{"compound": "ordered Si₀.₅Ge₀.₅", "space_group": "Pmma, #51", "system": "+1.2% uniaxial deformation along [001]", "method": "Tersoff (force field)", "lowest optical phonon at the zone centre (negative if imaginary) [cm⁻¹]": 181.6}
{"compound": "rutile tin dioxide", "space_group": "P4₂/mnm, #136", "system": "+3.6% [100]/[001] shear strain", "method": "HSE06@PBE", "calculated smallest direct gap [eV]": 2.709, "expt.": "unstrained SnO2 (P42/mnm): band gap = 3.5 eV (approximate)"}